formula; symmetry; case; theory; remark; E_form [eV]
NaSbTe2; R-3m, No. 166; neutral vacancy on the Sb sublattice (VSb), 28-atom simulation cell, with respect to the elemental phases; vdW-DF-C09; doubtful: it includes the strain energy of another functional's geometry; 2.68
WSeS (tungsten sulfide selenide); P-3m1, No. 164; neutral vacancy on the Se sublattice (VSe) (site 2 of 2), 36-atom simulation cell, with respect to the elemental phases; PET-MAD-S 1.6 (machine-learned potential); doubtful: it includes the strain energy of another functional's geometry; 2.75
MoSSe; Cm, No. 8; neutral vacancy on the Se sublattice (VSe) (site 2 of 3), 27-atom simulation cell, with respect to the elemental phases; DFT-LDA; doubtful: it includes the strain energy of another functional's geometry; 2.90
SiC (carborundum); I-4m2, No. 119; neutral interstitial Li (Li_i), in-plane strain: +1% biaxial, plane: (001), cell size: 32 atoms, μ_Si at the Si-rich limit; r2SCAN+D4; doubtful: it includes the strain energy of another functional's geometry; 1.92
alpha-tin(II) oxide; P4/nmm, No. 129; neutral Sn self-interstitial (Sn_i), O-rich case, periodic cell with 32 atoms; DFT-LDA; -; 6.83
GaAlNP; P3m1, No. 156; neutral Ga-on-N antisite (GaN), 36-atom simulation cell, with respect to the elemental phases; SevenNet-l3i5 (machine-learned potential); -; 1.88
rock-salt indium(II) telluride; -; neutral In-on-Te antisite (InTe), Te-rich case, periodic cell with 32 atoms; MACE-MPA-0 (machine-learned potential); -; 1.30
In3GaAsSb3; Pmm2; neutral Ga vacancy, 32-atom cell, from the pure elements; DFT (PBEsol); -; 2.21